Crystal & Space group & System & Theory & Result \\
\hline
ordered Mg0.25Zn0.75O & P-4m2 & (001) in-plane biaxial strain of +3% & PET-OMat-S (machine-learned potential) & V/N 12.5 Å^3/atom \\
Ni6SnPb & Cmmm & - & HISS+SOC & mean density of states in a window of roughly ±0.4 eV centred on E_F 0.371 states/eV per atom; Ni3Sn–Ni3Pb mixing energy (I4/mmm endmembers as reference) 2.526 meV atom⁻¹ \\
ScPt2In & Fm-3m & - & GGA-PBEsol & mean density of states in a window of roughly ±0.2 eV centred on E_F 0.448 states/eV per atom; avg. Fermi velocity v_F 7.412 10⁵ m/s \\
Ca2MnI6 & P-31m & - & r²SCAN+rVV10 & formation energy per atom -1.77 eV per atom \\
FrGaS2 & C2/c & - & GGA-PBEsol & bulk modulus B 16 GPa \\
TiRuPtCu & Pmmm & - & r2SCAN meta-GGA & electron-phonon mass enhancement parameter λ 0.540; electron MFP at 300 K 3.474 nm \\
Mo3S2SeTe3 & Cm & under an applied pressure of 4 GPa & r²SCAN+D3(BJ) & V/N 20.5 Å^3/atom \\
NaLiCdI4 & P2/m & - & MACE-MPA-0 (machine-learned potential) & bulk modulus B 14 GPa \\
Sn2WS5Se & P3m1 & - & rVV10 & elastic stiffness coefficient c33 40.14 GPa; elastic stiffness coefficient c44 10.68 GPa; polycrystalline Poisson's ratio ν (Hill average) 0.260 \\
Zn3Se2Te & I-4m2 & - & PET-OMat-S+D3(BJ) (machine-learned potential) & bulk modulus B 57 GPa \\
WTiSiGe3 & Cm & - & PET-OMAD-S (machine-learned potential) & modulus of rigidity (Hill average) 104.9 GPa; Young's modulus (Voigt–Reuss–Hill average) 254.7 GPa; polycrystalline Poisson's ratio ν (Hill average) 0.214; speed of sound (longitudinal, polycrystalline) 5.684 km s⁻¹; aggregate shear-wave velocity V_S 3.429 km s⁻¹; Θ_D (elastic) 459.6 K \\
Sn4S5 & I4/m & - & HSE06 hybrid DFT & V/N 24.4 Å^3/atom \\